1. silicon-I, complex of substitutional gold and substitutional aluminum, charge -1, spin 1/2, about Cs symmetry, nucleus: Si with 4 Si at 2.35 to 2.37 Å, 2.36 Å from the atom with the most spin, mean of 2 alike: PBEsol on HSE06 geometries net spin within the atom's Voronoi cell 0.035 electrons